Computed values

Formula, Space group, Method, Remark, Result
Cs2CdBr2F2, I4/mmm, r²SCAN+rVV10, -, CBM effective mass 0.45 m₀
K3Lu(PO4)2, P-3, r²SCAN, -, CBM effective mass 0.50 m₀
SrRh2Ga5, Immm, r²SCAN, "metallic, and in good metals electrons carry most of the heat", bulk modulus divided by modulus of rigidity 2.41; longitudinal sound velocity v_L 4.07 km s⁻¹; transverse sound velocity 2.10 km s⁻¹; v_m 2.35 km s⁻¹; Θ_D 265 K; theoretical minimum κ_L 0.66 W m⁻¹ K⁻¹
LiScW2O8, C2/c, r²SCAN, -, volume per atom 11.3 Å³/atom
Y6Ge2BiSe3, C2/m, r²SCAN+rVV10, -, ρλ along the worst axis 49.6 ×10⁻¹⁶ Ω m²
K3Sc2NpS6, C2/m, r²SCAN, -, E_above_hull 15 meV per atom; crystal binding energy relative to isolated atoms 4.73 eV per atom; density ρ 3.59 g/cm3; energy of formation including the spin-orbit interaction -1.988 eV per atom
Mn5V(PO4)6, P1, HSE06, -, computed lowest direct bandgap 2.19 eV
PtSe2, R-3m, r²SCAN+rVV10, -, DOS effective mass m_d* of the conduction band 1.3 m₀; N_C (300 K) 3.8e+19 cm⁻³; gap to the next-higher conduction band 0.67 eV; hole effective mass m_p* 0.78 m₀; DOS effective mass m*_DOS (holes) 1.8 m₀; effective density of states in the valence band at room temperature 6e+19 cm⁻³
YRh4B, P6/mmm, r²SCAN, -, "width of the hyperbolic region 0.00 eV; mean ε2 over 800–2500 nm (interband only, no Drude term) 43"
U3Bi4, I-43d, r²SCAN+rVV10, -, n(U 6d) per atom summed over filled states 2.5; n(U 5f) per atom summed over filled states 3.0; centroid of the occupied U 5f PDOS (E_F = 0) -0.64 eV; n(Bi 6s) per atom summed over filled states 1.6; centroid of the occupied Bi 6s PDOS (E_F = 0) -10.68 eV; n(Bi 6p) per atom summed over filled states 3.3
Co4InO8, Cm, r²SCAN+U, -, E_above_hull 110 meV per atom; density ρ 5.82 g/cm3
Ag2OsCl6, R-3, r²SCAN+rVV10, -, magnetic moment 0.00 Bohr magnetons per atom